Computed values

crystal	system	functional	remark	common logarithm of the zero-point-corrected back-reaction rate in s⁻¹ at 125 °C	common logarithm of the zero-point-corrected back-reaction rate in s⁻¹ at 400 °C
threefold-coordinated Si atom (O_3≡Si•) near the interface of SiO<sub>2</sub> on Si(001) (model 2)	2.6 Å into the amorphous SiO2 from interface 1, total charge 0, reaction: Si• + H2 → Si-H + H	r2SCAN+rVV10 + transition-state theory with a kT/h prefactor	one path at one site in one model; the products have a lower arrangement; the same calculation in HSE06 missed its lab check	10.7	11.8
a Si dangling bond (backed by three Si) near the interface of SiO2 on Si0.75Ge0.25(001) strained to Si	0.8 Å into the Si0.75Ge0.25 from interface 2, total charge +1, reaction: Si-H + H in a bond of the channel → bare Si + H2	r2SCAN + transition-state theory with a kT/h prefactor	one path at one site in one model; the same calculation in HSE06 missed its lab check	8.8	10.7
O vacancy in the vicinity of the a-Al<sub>2</sub>O<sub>3</sub>/a-HfO<sub>2</sub> interface	1.9 Å into the amorphous HfO2 from interface 1, total charge 0, reaction: the O vacancy + H2 → 2 H on its cations	RPBE + transition-state theory with a kT/h prefactor	one path at one site in one model; not checked against measurements	-2.2	4.2
a Si dangling bond (backed by two N and one O) near the interface of Si4O5N2 on Si(001)	4.1 Å into the amorphous Si4O5N2 from interface 1, total charge 0, reaction: Si-F + H2O → Si-OH + HF	r2SCAN + transition-state theory with a kT/h prefactor	one path at one site in one model; an end point may not be fully relaxed; the path dips below its end; the products have a lower arrangement; not checked against measurements	3.4	7.5
twofold-coordinated N with a dangling bond (bonded to two Si) near the Si<sub>3</sub>N<sub>4</sub>/Si(001) interface	1.6 Å into the amorphous Si3N4 from interface 2, total charge +1, reaction: N-H → bare N + H in a nearby bond	HSE06 + transition-state theory with a kT/h prefactor	one path at one site in one model; the atom ends bonded to another, not bare; a carrier stays in the bands, so the reacting atoms have another charge; not checked against measurements	-0.8	5.0
host O atom near the interface of a-Al<sub>2</sub>O<sub>3</sub> on a-InGaZn<sub>4</sub>O<sub>7</sub>	2.2 Å into the amorphous InGaZn4O7 from interface 1, total charge +1, reaction: O-H → H on another O, sought towards the channel's middle	HSE06 + transition-state theory with a kT/h prefactor	one path at one site in one model; not checked against measurements	2.8	7.2
V_O near the interface of HfO<sub>2</sub>/SiO<sub>2</sub> on Si<sub>0.75</sub>Ge<sub>0.25</sub>(001) pseudomorphically strained to Si	0.7 Å into the amorphous SiO2 from interface 1, the upper (001) face of Si0.75Ge0.25 against SiO2, total charge +1, reaction: among the atoms of Si-H-Si, a step that breaks Si-H and forms Si-Si and O-H	r2SCAN + transition-state theory with a kT/h prefactor	one path at one site in one model; a more direct path may be much lower; the products have a lower arrangement; not checked against measurements	-1.4	4.7
O vacancy in the vicinity of the a-SiO<sub>2</sub>/a-Al<sub>2</sub>O<sub>3</sub> interface	5.2 Å into the amorphous Al2O3 from interface 1, total charge +1, reaction: H in the O vacancy → the vacancy + H on a nearby anion	HSE06 + transition-state theory with a kT/h prefactor	one path at one site in one model; the products have a lower arrangement; not checked against measurements	8.6	10.6
an O vacancy near the interface of amorphous SiO2 on amorphous InGaZnO4	0.8 Å into the amorphous InGaZnO4 from interface 1, total charge +2, reaction: among the atoms of H in the O vacancy + H on a nearby anion, a step that breaks In-O, Zn-O, Zn-O, O-H and Si-H and forms Ga-O, In-O, Zn-O, O-H and Si-H	r2SCAN + transition-state theory with a kT/h prefactor	one path at one site in one model; a more direct path may be much lower; more than one step, with one saddle converged; not checked against measurements	2.3	6.9
Si dangling bond back-bonded to two Si and one O near the interface of the HfO<sub>2</sub>/SiO<sub>2</sub>/Si(001) stack	0.6 Å into the Si from interface 1, the upper (001) face of Si against SiO2, total charge 0, reaction: Si• + NH3 → Si-NH2 + H	r2SCAN+rVV10 + transition-state theory with a kT/h prefactor	one path at one site in one model; the bonds that change differ from those named; the released atom ends up bonded, not free; may include a change elsewhere in the stack; the products have a lower arrangement; not checked against measurements	3.3	7.4
an O vacancy near the interface of Al2O3 on GaN(0001)	2.7 Å into the amorphous Al2O3 from interface 1, the Ga face, (0001), of GaN against Al2O3, total charge 0, reaction: the O vacancy + H2 → 2 H on its cations	r2SCAN+rVV10 + transition-state theory with a kT/h prefactor	one path at one site in one model; not checked against measurements	-8.3	0.6
an O vacancy near the interface of SiO2 on 4H-SiC(11-20)	0.0 Å into the amorphous SiO2 from interface 1, total charge 0, reaction: Si-Si + H2 → Si-H + H-Si	r2SCAN + transition-state theory with a kT/h prefactor	one path at one site in one model; may include a change elsewhere in the stack; not checked against measurements	-8.4	0.5